First-principles data

| crystal | space group | case | theory | remark | theoretical band gap [eV] | experiment |
|---|---|---|---|---|---|---|
| TaCoSe5 | Cmcm | on the lattice of TaCoTe5 | HSE06 | - | 0.00 | - |
| Li4PtO4 | I4/m | - | PBEsol+SOC | - | 0.00 | - |
| Cd1 Cr2 O6 V1 | R3 | +3% uniaxial strain along [11-20], other dimensions held | PBEsol | - | 0.00 | - |
| Co1 Fe4 In2 | R-3m | +1.5% uniaxial strain along [0001] | LDA | - | 0.00 | - |
| C1 Mo2 N1 Ti2 | Imm2 | -1.5% biaxial strain in the (100) plane | optB88-vdW | - | 0.00 | - |
| Fe1 K1 Se2 | C2/c | +0.75% biaxial strain in the (001) plane | TASK | - | 1.51 | - |
| YSc3InN5 | Imm2 | - | r2SCAN | - | 0.99 | - |
| Hf2 Pd3 Si4 | P-3m1 | - | WC | - | 0.00 | - |
| Cd2 Cs2 K1 Mg2 Rb1 Sb4 | Fmm2 | +2.4% uniaxial strain along [100] | HSE06 | - | 0.73 | - |
| Ba4 O8 Ru1 Ti1 | Cmmm | -0.5% uniaxial strain along [010] | HSE06 | - | 1.73 | - |
| O4 Si1 Sn1 | Cmmm | - | GW (G0W0 from r2SCAN) | - | 4.86 | - |
| Bi1 Cu3 Se4 | I-42m | - | HSE06 | - | 0.00 | - |
| Ba1 Cd1 Sb2 | P4/nmm | - | TM | - | 0.00 | - |
| C10H22 | P-1 | - | r2SCAN+D3(BJ) | - | 7.16 | - |
| Cu1 O3 Sn2 | P4mm | on the lattice of CdSn2O3 | rev-vdW-DF2 | - | 0.00 | - |
| Cd1 Cu2 Te4 Ti1 | I-42m | - | HSE06 | - | 1.14 | - |
| B1 P1 Ru2 Y1 | Cmcm | - | HSE06 | - | 0.00 | - |
| As3 Ga6 P2 Sb1 | Cm | +2% uniaxial strain along [001] | LC-ωPBE | - | 4.99 | - |
| ZnMg2S3 | P3m1 | - | PBE0 | - | 4.41 | - |
| Y2Zr2O7 | C2/m | - | SCAN0 | - | 6.91 | - |
| V3W6Mo2 | C2/m | - | HSE06 | - | 0.00 | - |
| Li2Nb2Se3S | P3m1 | - | HSE06 | - | 1.04 | - |
| Cr1 Zr8 | I4/mmm | - | mBEEF | - | 0.00 | - |
| C1 S2 | P42/mnm | at 2 GPa | HISS | - | 3.67 | - |
| Cd6STe5 | P3m1 | - | r2SCAN50 | - | 3.47 | - |
| Ag1 Co1 Ni6 | P2/m | - | HSE06 | doubtful: the cell isn't fully relaxed | 0.00 | - |
| Cu2 Ga12 La1 Sr1 | I4/mmm | - | AM05 | - | 0.00 | - |
| S6 Sn1 W2 | P3m1 | - | rev-vdW-DF2 | - | 0.00 | - |
| YRu3AlAs | P-6m2 | - | HSE06 | - | 0.00 | - |
| Cu2InAlSe4 | C2 | - | r2SCAN0 | - | 2.43 | - |
| bcc Al | - | at 5 GPa | GW (G0W0 from PBEsol) | - | 0.00 | Al (phase not stated) at ambient pressure: band gap = 0 eV (a metal, no gap) |
| Nb2 Ni1 W3 | C2 | at 8 GPa | HSE12s | - | 0.00 | - |